formula; space group; system; method; result
T′-La2CuO4; I4/mmm; +1% biaxial strain in the (110) plane; HISS; "average DOS within approximately ±0.2 eV of the Fermi level 0.082 states/eV per atom; strain-induced change in total energy 2.727 meV/atom; half-trace of the in-plane stress tensor (compression negative) 3.030 GPa"
TiNbGe (titanium niobium germanide); I4/mmm; -; DFT-HSE06; average DOS within approximately ±0.2 eV of the Fermi level 0.441 states/eV per atom
V2Co3 intermetallic; I4/mmm; -; DFT-r2SCAN; "average DOS within approximately ±0.2 eV of the Fermi level 0.820 states/eV per atom; spin polarisation in the vicinity of the Fermi level -9.41 %; largest atomic spin magnetic moment 1.653 Bohr magnetons"
Re2CoSn3 intermetallic; Cmmm; -; WC; average DOS within approximately ±0.2 eV of the Fermi level 0.856 states/eV per atom
Ta5Mo3 intermetallic; Pmm2; -; optB88-vdW; average DOS within approximately ±0.2 eV of the Fermi level 0.805 states/eV per atom
CdAu2GeSe2Te2; Fmm2; -; EV93; average DOS within approximately ±0.2 eV of the Fermi level 0.057 states/eV per atom
CoAl2; Fm-3m; -; OFR2; "average DOS within approximately ±0.2 eV of the Fermi level 0.626 states/eV per atom; average electron speed at the Fermi level 5.658 10⁵ m/s"
CoAl4 intermetallic; R-3m; -; PBEsol+SOC; "average DOS within approximately ±0.2 eV of the Fermi level 0.490 states/eV per atom; largest atomic spin magnetic moment 0.604 Bohr magnetons; maximum absolute local orbital moment 0.023 Bohr magnetons"
SbRh3; Pm-3m; +2.4% biaxial strain in (001), no Poisson relaxation; SCAN; "average DOS within approximately ±0.2 eV of the Fermi level 0.460 states/eV per atom; average electron speed at the Fermi level 3.637 10⁵ m/s; strain-induced change in total energy 27.63 meV/atom; half-trace of the in-plane stress tensor (compression negative) 11.04 GPa"
NbIr intermetallic; Cmcm; -; HISS+SOC; "average DOS within approximately ±0.2 eV of the Fermi level 0.491 states/eV per atom; average electron speed at the Fermi level 4.451 10⁵ m/s"
MgSc2Au intermetallic; P4/mmm; -; SCAN+rVV10; "average DOS within approximately ±0.2 eV of the Fermi level 0.705 states/eV per atom; average electron speed at the Fermi level 3.959 10⁵ m/s"
TiPd4 intermetallic; I4/m; -; AM05; average DOS within approximately ±0.2 eV of the Fermi level 1.014 states/eV per atom